First-principles data

reaction in which HO2⁻ in water oxidizes the silicon–silicon bond of the Si model cluster SiH2(SiH3)-SiH3, stepwise oxidative pathway, 1 M etchant, 4 added explicit waters by r2SCAN-D4/SMD//B3LYP-D4 (remark: this method missed its lab check) → free energy of activation ΔG_act (25 °C, max. rise from reactants or any prior minimum) 35.1 kJ mol⁻¹, log10 of the pseudo-first-order Eyring rate constant per bond in s⁻¹ at 25 °C and 1 mol/L etchant 6.6
the aqueous cleavage of the Si-O bond of Si(OH)3-OSi(CH3)3 (a cluster model of a silylated oxide or low-k film) by water (helped by H3PO4), 3 further explicit waters, etchant at 1 mol/L, associative path by r2SCAN-D4/SMD//B3LYP-D4 (remark: this method missed its lab check) → free energy of activation ΔG_act (25 °C, max. rise from reactants or any prior minimum) 76.3 kJ mol⁻¹, log10 of the pseudo-first-order Eyring rate constant per bond in s⁻¹ at 25 °C and 1 mol/L etchant -0.6